Computed values

Task: estimate the vdW-DF-C09 result for the (10-10) surface plane of IrCo3Ni2 in #164 (8.8 Å film).
Answer: E_vac − E_F 4.72 eV

Q: What does PBE+D3(BJ) give for a neutral Se-on-Te antisite in Hf2SSe2Te in P3m1 (24-atom cell) (remark: doubtful)?
A: The mean density of states in a window of roughly ±0.4 eV centred on E_F is 0.159 states/eV per atom.

Task: estimate the PET-OMat-S (machine-learned potential) result for the neutral Al vacancy in Zr2Al in #140 (24-atom cell, Al-rich).
Answer: ΔE_f 2.12 eV

Q: What does GGA-PBEsol give for Al4PSb2As in #82 (remark: doubtful)?
A: The total (electronic + ionic) dielectric constant is 12.5.

Task: estimate the MACE-MPA-0+D3(BJ) (machine-learned potential) result for CdZn2In2O6 in #160.
Answer: bulk modulus K 130 GPa

Task: estimate the MACE-MPA-0+D3(BJ) (machine-learned potential) result for a 2D sheet of InGaSe2 in #31 (2 layers).
Answer: energy of cleavage 0.29 J/m²

Task: estimate the GGA-PBE result for the (100) surface plane of α-PbO2-type GeO2 (6.5 Å film) (remark: doubtful: it includes the strain energy of another functional's geometry).
Answer: surface energy 1.40 J/m²

Task: estimate the r²SCAN result for the (001) surface of NaH in Fm-3m (12.0 Å film).
Answer: separation of the film's two opposite outermost atomic planes 9.596 Å and shortest interatomic contact 2.386 Å

Task: estimate the PBE+D3 result for the neutral Ga vacancy in Ag2InGaSe4 in #82 (32-atom cell, from the pure elements) (remark: doubtful: it includes the strain energy of another functional's geometry).
Answer: ΔE_f 3.02 eV

Task: estimate the WC result for the (11-20) surface of InAlPAs in R3m (6.1 Å film).
Answer: VBM depth below vacuum 5.27 eV

Task: estimate the GGA-PBE result for NbWO4 in P-421m.
Answer: mean density of states in a window of roughly ±0.4 eV centred on E_F 0.373 states/eV per atom

Task: estimate the HSE result for the (11-20) surface of CsCrS2 in R-3m (5.5 Å film).
Answer: maximum site-projected spin moment 2.998 μB

Task: estimate the GGA-PBEsol result for the (10-10) surface plane of MoNbAs2 in #164 (8.6 Å film).
Answer: E_vac − E_F 4.59 eV

Q: What does r2SCAN+D3(BJ)-ATM give for Y2ScInN4 in #12?
A: The calculated band gap E_g is 1.33 eV.

Task: estimate the LDA result for the neutral O vacancy in β-H2CdO2 (under +1% of biaxial strain in the (0001) plane (on the ordered crystal's own axes), 45-atom cell, from the pure elements) (remark: doubtful: it includes the strain energy of another functional's geometry).
Answer: ΔE_f 3.81 eV

Q: What does r²SCAN give for Li2AgP in #194 (remark: doubtful: it includes the strain energy of another functional's geometry)?
A: The formation energy per atom is -0.56 eV/atom.

Q: What does GGA-PBEsol give for the (110) surface plane of zinc-blende GaBi in #216 (4.5 Å film)?
A: The VBM depth below vacuum is 4.44 eV.

Q: What does GGA-PBEsol give for a 2D sheet of TaWS2Se2 in #6 (1 layer) (remark: doubtful: it includes the strain energy of another functional's geometry)?
A: The formation energy per atom is -0.85 eV/atom.

Q: What does GGA-PBEsol give for a neutral Al-on-Sc antisite in LuInScAlO6 in R3 (40-atom cell, from the pure elements)?
A: The ΔE_f is 1.91 eV.

Q: What does GGA-PBE give for V substituting for Nb in Nb in Im-3m (1 in 32)?
A: The ΔE_sub is 0.21 eV.

Q: What does HSEsol give for TiRuO3 in #161?
A: The calculated band gap E_g is 1.34 eV.

Q: What does PW91 give for HfZrAl6 in #63?
A: The calculated band gap E_g is 0.00 eV.

Q: What does GGA-PBEsol give for the neutral In vacancy in a sheet of InS (36-atom cell)?
A: The E_vac − E_F is 6.04 eV.

Q: What does r²SCAN give for the (010) surface plane of PtNiSi2 in #26 (17.6 Å film)?
A: The calculated band gap E_g is 0.00 eV.

Task: estimate the PW91 result for Mo6GaSb in #200.
Answer: mean density of states in a window of roughly ±0.4 eV centred on E_F 0.554 states/eV per atom

Q: What does r²SCAN give for S substituting for Se in 2H-WSe2 in P63/mmc (1 in 16) (remark: doubtful: it includes the strain energy of another functional's geometry)?
A: The ΔE_sub is -0.44 eV.

Task: estimate the GGA-PBE result for Fe substituting for Al in PtCuAl4 in I422 (1 in 16).
Answer: unit cell dimension a 6.108 Å, unit-cell edge length c 4.985 Å, average distance from the dopant site to its 15 nearest neighbors 2.949 Å and atomic volume change ΔΩ/Ω_0 -1.077 %

Q: What does GGA-PBEsol give for the neutral Hf vacancy in HfZrN2 in #123 (under +1% of biaxial strain in the (001) plane, 32-atom cell)?
A: The mean density of states in a window of roughly ±0.4 eV centred on E_F is 0.302 states/eV per atom.

Q: What does GGA-PBEsol give for GaBP2 in #156?
A: The bulk modulus K is 112 GPa.

Q: What does r2SCAN+rVV10 give for the (110) surface plane of Pt (9.7 Å film) (remark: doubtful: it includes the strain energy of another functional's geometry)?
A: The surface energy is 2.50 J/m².
In experiments on Pt (Fm-3m), the mean surface energy is 2.28 J/m² (solid at melting point).

Task: estimate the r²SCAN result for the neutral O vacancy (site 4 of 5) in a sheet of Nb2O5 (28-atom cell).
Answer: calculated largest energy gap near the Fermi level 3.127 eV and calculated energy gap between occupied and unoccupied states 0.039 eV

Task: estimate the r²SCAN result for Ba4SnPbO8 in #65.
Answer: volume 17.1 A^3/atom